DD-PBE0 run on amorphous gallium zinc oxide (5:1 Ga:Zn) with one O replaced by F, at an O site with original Ga–O bond lengths of 1.84, 1.88 and 1.90 Å (remark: a learned potential made the glass; not checked against measurements; one site in one model; includes a lasting rearrangement of the glass) finished: transition level (+/-) below Ec = 0.50 eV
HSE06 (relaxed in HSE06) run on interstitial H in amorphous In-Ga-Sn oxide (In:Ga:Sn = 4:1:1), 155-atom sample no. 5 (remark: a learned potential made the glass; not checked against measurements; the RPA puts such levels lower in energy) finished: (+1/-1) transition level below the conduction band minimum (most stable site for each charge state, hydride only for charge -1) = -1.41 eV, EC − ε(+1/-1) with each charge state at its lowest-energy site = -1.10 eV